r2SCAN meta-GGA gives V3AuN (Cmmm) a per-atom electron population of the occupied V(3d) states of 3.8, a barycentre of the filled part of the V 3d band referenced to the Fermi energy of -2.11 eV, a per-atom electron population of the occupied Au(5d) states of 9.5, a barycentre of the filled part of the Au 5d band referenced to the Fermi energy of -5.38 eV, a per-atom electron population of the occupied N(2p) states of 4.2 and a barycentre of the filled part of the N 2p band referenced to the Fermi energy of -6.19 eV.
r2SCAN+rVV10 predicts that LaPuNIBr2 (C2/m) has a per-atom electron population of the occupied Pu(5f) states of 5.2, a Pu 5f-band center vs. VBM (occupied states) of -0.85 eV, a per-atom electron population of the occupied N(2p) states of 3.9, a N 2p-band center vs. VBM (occupied states) of -2.67 eV, a per-atom electron population of the occupied I(5p) states of 5.3 and an I 5p-band center vs. VBM (occupied states) of -2.78 eV.